Calculated properties

Ru on the Fe site (site 1 of 3) in orthorhombic Fe₄OF₇ in #44 (1 of 12 replaced) was studied in r2SCAN (remark: doubtful: it includes the strain energy of another functional's geometry), where its substitution energy equals 3.25 eV.
TaW3Se6Te2 in P3m1 was studied in r2SCAN, where its average DOS within approximately ±0.4 eV of the Fermi level equals 0.217 states/eV per atom.
A neutral La monovacancy in tetragonal LaRu₂In₂B in #123 (24-atom simulation cell) was studied in r2SCAN+D3(BJ)+SOC, where its average DOS within approximately ±0.4 eV of the Fermi level equals 0.462 states/eV per atom.
A neutral P vacancy (site 4 of 6) in InGaAl4P6 in P3m1 (48-atom cell) was studied in PBEsol (remark: doubtful: the moment doesn't fit the electron count, so bands are partly filled on this k-mesh), where its cell spin magnetic moment equals 0.778 μB and its maximum spin magnetic moment on a single atom equals 0.063 μB.